Simulation summary

melt-quenched amorphous In0.73W0.16Ga0.11O1.74 | r2SCAN with HSE06's shift (remark: a learned potential made the glass) | computed band gap energy by the Tauc method 3.07 eV | RI at 633 nm 2.093
amorphous Sn62Zn26In12 oxide | r2SCAN with HSE06's shift (remark: a learned potential made the glass) | computed band gap energy by the Tauc method 2.09 eV | RI at 633 nm 2.092
melt-quenched amorphous Al0.58Hf0.42O1.71 | r2SCAN with HSE06's shift (remark: a learned potential made the glass) | computed band gap energy by the Tauc method 5.73 eV | RI at 633 nm 1.888
amorphous Ta54Si25Zr21 oxide | r2SCAN with HSE06's shift (remark: a learned potential made the glass) | computed band gap energy by the Tauc method 4.88 eV | RI at 633 nm 1.963
melt-quenched amorphous La0.73Al0.2Hf0.07O1.535 | r2SCAN with HSE06's shift (remark: a learned potential made the glass) | computed band gap energy by the Tauc method 5.28 eV | RI at 633 nm 2.011
melt-quenched amorphous Hf0.5Si0.5O2 | r2SCAN with HSE06's shift (remark: a learned potential made the glass) | computed band gap energy by the Tauc method 5.90 eV | RI at 633 nm 1.788
amorphous Al38Hf30La19Mg13 oxide | r2SCAN with HSE06's shift (remark: a learned potential made the glass) | computed band gap energy by the Tauc method 5.77 eV | RI at 633 nm 1.895
melt-quenched amorphous In0.47Ge0.2Sn0.17Al0.16O1.685 | r2SCAN with HSE06's shift (remark: a learned potential made the glass) | computed band gap energy by the Tauc method 2.70 eV | RI at 633 nm 1.968
melt-quenched amorphous Zr0.55Si0.36Ta0.09O2.045 | r2SCAN with HSE06's shift (remark: a learned potential made the glass) | computed band gap energy by the Tauc method 5.31 eV | RI at 633 nm 1.899
melt-quenched amorphous Si0.9Y0.1O1.95 | r2SCAN with HSE06's shift (remark: a learned potential made the glass) | computed band gap energy by the Tauc method 6.63 eV | RI at 633 nm 1.521
melt-quenched amorphous Zr0.47Al0.31Hf0.11Y0.11OxNy (N/(N+O) = 0.12) | r2SCAN with HSE06's shift (remark: a learned potential made the glass) | computed band gap energy by the Tauc method 4.29 eV | RI at 633 nm 2.113
melt-quenched amorphous Si0.39Mg0.35B0.26O1.52 | r2SCAN with HSE06's shift (remark: a learned potential made the glass) | computed band gap energy by the Tauc method 6.45 eV | RI at 633 nm 1.551
melt-quenched amorphous Ga18Ge9S7Te66 | r2SCAN with HSE06's shift (remark: a learned potential made the glass; this method failed a lab check: Tauc gap, between like materials) | computed band gap energy by the Tauc method 0.760 eV
amorphous Ge38Ga29Se33 | r2SCAN with HSE06's shift (remark: a learned potential made the glass; this method failed a lab check: Tauc gap, between like materials) | computed band gap energy by the Tauc method 0.943 eV
melt-quenched amorphous La0.51Nb0.49O1.99 | r2SCAN with HSE06's shift (remark: a learned potential made the glass) | computed band gap energy by the Tauc method 4.62 eV | RI at 633 nm 2.106
melt-quenched amorphous As10Ge24Se24Te42 | r2SCAN with HSE06's shift (remark: a learned potential made the glass; this method failed a lab check: Tauc gap, between like materials) | computed band gap energy by the Tauc method 0.902 eV